## Ag4Si (Cmmm)
r2SCAN meta-GGA results
density of states within about 0.2 eV of the Fermi level: 0.334 states/eV per atom
Drude plasma energy (mean over directions): 7.161 eV
resistivity times mean free path, ρλ (mean over directions): 10.26 10⁻¹⁶ Ω m²

## Cd3S2Se (Immm), at 0.5 GPa
MS-B86bl results
remark: doubtful: the gap is so narrow that the bands may be crossed or inverted
calculated smallest direct gap: 0.080 eV

## TiCoNiAl (Pmmm)
PBEsol+SOC results
density of states within about 0.2 eV of the Fermi level: 0.809 states/eV per atom

## ordered In0.25Al0.75As0.25Sb0.75 (Cm), at 2 GPa
DFT (PBEsol) results
volume: 27.8 Å³/atom

## MgAg2SiSe4 (I-4)
AK13 results
hole mass (harmonic mean over directions): 1.430 m_e

## TaRh2Al3 (P4/mmm)
HSE06 hybrid DFT results
volume: 14.2 Å³/atom

## Ba3Al2MoO9 (P-3m1)
r2SCAN+D3(BJ)-ATM results
formation energy: -3.02 eV/atom

## In2Ga3P2As3 (Imm2)
r2SCAN meta-GGA results
remark: without LO-TO splitting
highest zone-center phonon frequency: 349 cm-1

## Co2NbSi2 (I4/mmm), (100) in-plane biaxial strain of +2.4%, no out-of-plane cell relaxation
SCAN results
density of states within about 0.2 eV of the Fermi level: 0.464 states/eV per atom

## GaAl2BP4 (R3m), (0001) in-plane biaxial strain of +2.4%, no out-of-plane cell relaxation
r2SCAN meta-GGA results
remark: doubtful
mean electronic relative permittivity: 8.839
long-wavelength refractive index (mean over directions): 2.973

## TaNiSi4 (R-3m)
r2SCAN+rVV10 results
volume: 14.7 Å³/atom

## InGa3As4 (P-43m)
PBEsol0 results
calculated smallest direct gap: 1.651 eV
expt.: In0.25Ga0.75As (alloy, F-43m): band gap = 1.18 eV (film, strained on GaAs, optical measurement)

## CoRhO4 (P2/m)
rVV10 results
remark: doubtful
volume: 11.0 Å³/atom

## TaAl5 (Cm)
DFT (PBEsol) results
phonon-limited resistivity at 300 K: 13.9 μΩ cm

## Li2TlInI4 (P2/m)
r2SCAN meta-GGA results
remark: doubtful
mean electron effective mass: 0.40 m_e

## Ti4CuGa (I422)
DFT (PBEsol) results
remark: doubtful
resistivity from phonons at 300 K (in the basal plane): 187.9 μΩ cm
resistivity from phonons at 300 K (along c): 72.43 μΩ cm
electron-phonon coupling constant λ: 0.689
electrons' mean free path at 300 K: 1.414 nm

## In2AlAsSb2 (P3m1), (0001) in-plane biaxial strain of +2%
r2SCAN meta-GGA results
lattice constant a: 4.526 Å
lattice constant c: 21.55 Å
density: 4.996 g/cm³
mean distance to the nearest neighbour: 2.685 Å
shortest distance from In to its first shell of neighbours: 2.655 Å
longest distance from In to its first shell of neighbours: 2.842 Å

## Al6MoWCo4 (I4/mmm)
BEEF-vdW results
net magnetic moment: 0.10 μB/atom

## Cs2SnCl3Br (I4mm)
AM05 results
calculated band gap: 1.52 eV

## Ba2MgB2O6 (R-3m)
HSE06 hybrid DFT results
calculated band gap: 6.61 eV

## Ba3Mn2O8 (R-3m)
HSE06 hybrid DFT results
calculated band gap: 3.38 eV

## Nb3VSi2C2 (P3m1), with the lattice vectors of Nb3VGa2C2
HSE06 hybrid DFT results
calculated band gap: 0.00 eV

## RbZnP (P4/nmm)
r2SCAN meta-GGA results
lattice constant a: 4.232 Å
lattice constant c: 8.132 Å
density: 4.147 g/cm³
mean distance to the nearest neighbour: 2.787 Å

## ordered Cs0.5Rb1.5PtH2 (Amm2)
r2SCAN meta-GGA results
highest zone-centre vibration of the computed cell: 1996 cm⁻¹

## AgGeP (R3m)
DFT (PBEsol) results
calculated smallest direct gap: 1.125 eV

## MnCrB2 (Amm2), with the lattice vectors of WCrB2
HSE06 hybrid DFT results
calculated band gap: 0.00 eV

## CuInAl3GaSe8 (R3m)
DFT (PBEsol) results
elastic constant C44: 23.32 GPa
Poisson's ratio (Hill average): 0.328
longitudinal speed of sound in a polycrystal: 4.570 km/s
transverse speed of sound in a polycrystal: 2.314 km/s
elastic Debye temperature: 277.0 K

## MgGa2SiN4 (I-42m), at 6 GPa
r2SCAN meta-GGA results
change in volume: -2.874 %

## K3RbBeAs2 (R3m)
SevenNet-l3i5+D3(BJ) (machine-learned potential) results
elastic constant C44: 5.46 GPa
Poisson's ratio (Hill average): 0.290
longitudinal speed of sound in a polycrystal: 3.353 km/s
transverse speed of sound in a polycrystal: 1.825 km/s
elastic Debye temperature: 185.9 K

## NaAg3ZrS4 (P-43m)
HSE06 hybrid DFT results
elastic constant C44: 10.51 GPa
Poisson's ratio (Hill average): 0.304
longitudinal speed of sound in a polycrystal: 3.522 km/s
transverse speed of sound in a polycrystal: 1.868 km/s
elastic Debye temperature: 210.2 K

## ZrAuCu2 (Pmm2)
r2SCAN meta-GGA results
density: 11.00 g/cm³
mean distance to the nearest neighbour: 2.635 Å
lattice constant a: 2.942 Å
lattice constant b: 3.311 Å
lattice constant c: 6.435 Å
mean distance from the Cu site to its 12 nearest neighbours: 2.758 Å

## ordered GaP0.8Sb0.2 (Imm2), (100) in-plane biaxial strain of -0.5%
mBEEF results
mean in-plane stress, positive in tension: -0.909 GPa